First-principles data

When PtSbAs (Pnma) is calculated with r2SCAN meta-GGA, the volume per atom is 22 A^3/atom.
We ran r2SCAN meta-GGA on Hg₃Zn₂Be₅Te₁₀ (I-4, no. 82) and found that its volume per atom is 27 A^3/atom.
When Ti₂CdN (P6₃/mmc, no. 194) is calculated with r2SCAN meta-GGA, the volume per atom is 14 A^3/atom.
When SmTaON₂ (Pmn2₁, no. 31) is calculated with r2SCAN meta-GGA, the volume per atom is 13 A^3/atom.